Calculated properties

LDA predicts that Be2Cd2HgTe5 (R3m) has an electron effective mass of 0.07 electron masses.

LDA predicts that Y4ScInN6 (Cm) has an electron effective mass of 0.28 electron masses.